Calculated properties

r2SCAN+rVV10 predicts that Cs2GaBSe4 (C2) has an effective electron mass at 12° to the ab-plane normal of 0.48 m0, an electron effective mass along a direction 12° from [100] of 0.74 m0 and a b-axis electron effective mass of 4.4 m0.

r2SCAN meta-GGA predicts that CeOSe (P4/nmm) has a me* in the ab plane of 9.9 m0 and an electron effective mass along the c axis of 20 m0.

r2SCAN+U+rVV10 gives C3H9F6N3O2V2 (P2221) an a-axis electron effective mass of 2.7 m0.

r2SCAN+U gives Ba3CoMn2O9 (C2/m) an a-axis electron effective mass of 8.1 m0 and a b-axis electron effective mass of 8.3 m0.

r2SCAN meta-GGA predicts that Zr6SnO2F22 (P63mc) has a me* in the ab plane of 45 m0 and an electron effective mass along the c axis of 17 m0.

r2SCAN+U predicts that BaSr2Cr2O8 (C2) has an a-axis electron effective mass of 5.8 m0, a b-axis electron effective mass of 11 m0 and an effective mass of electrons along the ab-plane normal of 13 m0.

r2SCAN+U+rVV10 gives Mn(OH)Br (P63mc) a me* in the ab plane of 0.39 m0 and an electron effective mass along the c axis of 0.33 m0.

r2SCAN+rVV10 gives BaAlSbS4 (P21/m) a b-axis electron effective mass of 0.63 m0, an electron effective mass at 2° from [101] of 1.0 m0 and an electron effective mass at 9° from [10−1] of 9.3 m0.

r2SCAN+rVV10 predicts that CuPt-ordered In2AsP (R3m) has a me* in the ab plane of 0.048 m0 and an electron effective mass along the c axis of 0.052 m0.

r2SCAN+U+rVV10 predicts that KNiIrBr6 (P312) has a me* in the ab plane of 9.9 m0 and an electron effective mass along the c axis of 4.5 m0.

r2SCAN+rVV10 gives Sr5GeBi2 (Pnma) a b-axis electron effective mass of 0.12 m0, an a-axis electron effective mass of 0.20 m0 and an electron effective mass along the c axis of 0.29 m0.

r2SCAN meta-GGA predicts that CaEu3Nb2O9 (P-3m1) has a me* in the ab plane of 0.88 m0 and an electron effective mass along the c axis of 1.3 m0.

r2SCAN+U+rVV10 gives TlAgCoBr4 (I-4) a me* in the ab plane of 19 m0.

r2SCAN meta-GGA predicts that BaLa2PdO5 (P4/mbm) has a me* in the ab plane of 6.1 m0 and an electron effective mass along the c axis of 17 m0.

r2SCAN meta-GGA predicts that IrIn2Ga (I41/amd) has a me* in the ab plane of 0.68 m0 and an electron effective mass along the c axis of 1.8 m0.

r2SCAN+rVV10 gives CsCdAsSe3 (P21/c) an electron effective mass at 9° from the c axis of 1.2 m0, a b-axis electron effective mass of 2.4 m0 and an effective mass of conduction electrons along a direction inclined 9° to the reciprocal lattice vector a* of 4.9 m0.

r2SCAN+rVV10 gives C6H13NO3 (P-1) an electron effective mass me* (2° off the b-axis) of 1.4 m0 and an effective mass of conduction electrons along a direction inclined 8° to the reciprocal lattice vector a* of 22 m0.

r2SCAN meta-GGA predicts that MgSeO3·2H2O (P21/c) has a me* (⊥ bc) of 1.2 m0, a b-axis electron effective mass of 3.0 m0 and an electron effective mass along the c axis of 4.6 m0.

r2SCAN+rVV10 predicts that AgInSeS (Cc) has an effective electron mass at 17° to the ab-plane normal of 0.10 m0, an electron effective mass along a direction 17° from [100] of 0.11 m0 and a b-axis electron effective mass of 0.13 m0.

r2SCAN meta-GGA gives MnGe4Se5 (I4) a me* in the ab plane of 0.34 m0 and an electron effective mass along the c axis of 0.28 m0.

r2SCAN meta-GGA predicts that CrTiVS4 (Cm) has an electron effective mass at 3° from the c axis of 1.3 m0, a b-axis electron effective mass of 2.2 m0 and an effective mass of conduction electrons along a direction inclined 3° to the reciprocal lattice vector a* of 13 m0.

r2SCAN meta-GGA predicts that NaCuSe (P4/nmm) has a me* in the ab plane of 0.12 m0 and an electron effective mass along the c axis of 0.16 m0.

r2SCAN meta-GGA predicts that CsCdPO4 (P21) has a b-axis electron effective mass of 0.49 m0, an electron effective mass along a direction 20° from [100] of 0.50 m0 and an effective electron mass at 20° to the ab-plane normal of 0.54 m0.

r2SCAN meta-GGA predicts that Mg(HSO4)2 (P21/c) has a b-axis electron effective mass of 0.52 m0, an electron effective mass at 13° from the c axis of 0.55 m0 and an effective mass of conduction electrons along a direction inclined 13° to the reciprocal lattice vector a* of 0.58 m0.

r2SCAN meta-GGA gives ReAlGe (I4mm) a me* in the ab plane of 0.49 m0 and an electron effective mass along the c axis of 0.27 m0.

r2SCAN+U+rVV10 predicts that Cs3TlFe2Cl8 (C2) has an electron effective mass along a direction 6° from [100] of 8.2 m0, a b-axis electron effective mass of 11 m0 and an effective electron mass at 6° to the ab-plane normal of 21 m0.

r2SCAN meta-GGA predicts that KNd(SO4)2·H2O (P21/c) has an electron effective mass along a direction 7° from [100] of 0.73 m0, a b-axis electron effective mass of 0.77 m0 and an effective electron mass at 7° to the ab-plane normal of 0.88 m0.

r2SCAN+rVV10 gives Sb4O5Cl2 (P21/c) an electron effective mass along a direction 15° from [100] of 0.98 m0, a b-axis electron effective mass of 1.2 m0 and an effective electron mass at 15° to the ab-plane normal of 2.0 m0.

r2SCAN meta-GGA gives PbOs(PO4)2 (C2/m) an effective electron mass at 9° to the ab-plane normal of 3.8 m0, an electron effective mass along a direction 9° from [100] of 7.0 m0 and a b-axis electron effective mass of 15 m0.

r2SCAN meta-GGA gives NaHg2GaF8 (P2/m) a b-axis electron effective mass of 0.47 m0, an electron effective mass at 5° from [10−1] of 0.50 m0 and an electron effective mass at 6° from [101] of 0.60 m0.

r2SCAN+rVV10 gives C38H34N6 (P-1) an electron effective mass at 20° from [01−1] of 0.54 m0, an electron effective mass at 19° from [1−10] of 3.7 m0 and an electron effective mass at 13° from [111] of 10 m0.

r2SCAN+rVV10 gives C10H17O2PS (C2) an effective electron mass at 21° to the ab-plane normal of 1.6 m0, an electron effective mass at 13° from [10−1] of 3.4 m0 and a b-axis electron effective mass of 4.7 m0.